PET-OMat-S (machine-learned potential) predicts that KBeSb (P63/mmc) has a K$_0$ of 32 GPa.

PBEsol predicts that GaNVZr$_2$ (Cmc2$_1$, orthorhombic) has a K$_0$ of 160 GPa.

HSE06 predicts that Al$_3$Pt$_2$Y (P6/mmm, hexagonal) has a K$_0$ of 140 GPa.

N12 predicts that Cl$_2$K$_4$O (I4/mmm, tetragonal) has a K$_0$ of 17 GPa.

PET-OMat-S (machine-learned potential) predicts that Al$_2$Fe$_3$Sn (P4/mmm, tetragonal) has a K$_0$ of 156 GPa.

HISS+SOC predicts that AuBr$_2$K (P6$_3$/mmc, hexagonal) has a K$_0$ of 9 GPa.

SevenNet-0 (machine-learned potential) predicts that KLuO$_2$ (P6$_3$/mmc, hexagonal) has a K$_0$ of 90 GPa.

PBEsol predicts that Al$_5$As$_2$PSb$_2$ (R3m, rhombohedral) has a K$_0$ of 65 GPa.

SevenNet-l3i5 (machine-learned potential) gives C$_6$Nb$_5$W (P$\bar{6}$m2, hexagonal) a K$_0$ of 273 GPa.

HSE06 gives CuAl2Ga3O8 (R3m) a K$_0$ of 199 GPa.

PBEsol predicts that Al$_3$CuIr$_2$Zr$_3$ (P$\bar{6}$2m, hexagonal) has a K$_0$ of 163 GPa.

r2SCAN predicts that Al$_5$InN$_6$ (P31m, trigonal) has a K$_0$ of 199 GPa.

PET-MAD-S 1.6 (machine-learned potential) gives AlMo$_3$PtTi$_3$ (R3, rhombohedral) a K$_0$ of 179 GPa.

LDA gives BiCoTi (F$\bar{4}$3m, cubic) a K$_0$ of 148 GPa.

PBEsol predicts that Ti4Mo4C3N (I4mm) has a K$_0$ of 254 GPa.

SevenNet-l3i5 (machine-learned potential) predicts that AgIn$_2$NaSe$_3$Te (P1, triclinic) has a K$_0$ of 27 GPa.

HSE06 gives BPTa$_2$ (P6$_3$/mmc, hexagonal) a K$_0$ of 240 GPa.

PBEsol predicts that GeRuSn (F$\bar{4}$3m, cubic) has a K$_0$ of 130 GPa.

PBEsol gives HfP$_4$Sc$_3$Ti$_4$ (I4mm, tetragonal) a K$_0$ of 141 GPa.

PBEsol gives Cd$_5$MgS$_4$Te$_2$ (P3m1, trigonal) a K$_0$ of 51 GPa.

SevenNet-l3i5 (machine-learned potential) gives Mn4Rh4Bi3Sb (P-43m) a K$_0$ of 85 GPa.

r2SCAN predicts that As$_2$HgSn (I$\bar{4}$2d, tetragonal) has a K$_0$ of 55 GPa.

PBEsol predicts that CsHgNaSe$_2$ (I$\bar{4}$m2, tetragonal) has a K$_0$ of 22 GPa.

PET-OMat-S (machine-learned potential) predicts that As$_2$GaIn$_4$Sb$_3$ (R3m, rhombohedral) has a K$_0$ of 41 GPa.